Simulation summary

Crystal; Space group; System; Method; Remark; Work function [eV]
(111) IrSi2 surface; Fm-3m; 13.1 Å film; DFT-LDA; -; 5.12
TiCu2; Cmcm; (001) surface, 6.5 Å film; GGA-PBEsol; -; 4.53
SnSSe; -; Cl substituting for S in a sheet, 14.3% Cl; GGA-PBEsol; doubtful: the k-mesh, or the interpolation on it, may be too coarse; 5.46
(10-10) TiTaC2 surface; R-3m; 4.5 Å film; GGA-PBE; -; 4.28